Computed values

| compound | space group | case | theory | remark | surface formation energy [J/m²] |
|---|---|---|---|---|---|
| BaHo2NiO5 (barium holmium nickel oxide) | P4/mbm | (111) face, no spin | r2SCAN | may be polar | 1.62 |
| LiTiBi intermetallic | P4/nmm | (001) face | r2SCAN+rVV10 | - | 0.38 |
| K2BiTaO6 | Fm-3m | (100) surface | r2SCAN+rVV10 | may be polar | 1.12 |
| Mg2RuH6 (magnesium ruthenium hydride) | Fm-3m | (111) face | r2SCAN+rVV10 | - | 0.63 |
| CuAuO2 (copper gold oxide) | C2/m | (100) face | r2SCAN | - | 0.22 |
| marcasite-type ruthenium diphosphide | Pnnm | (001) face | r2SCAN | - | 1.84 |
| γ-lithium metaborate | - | (110) face | r2SCAN | - | 0.89 |
| HfPt5 intermetallic | P-62m | (10-10) face | r2SCAN | - | 2.00 |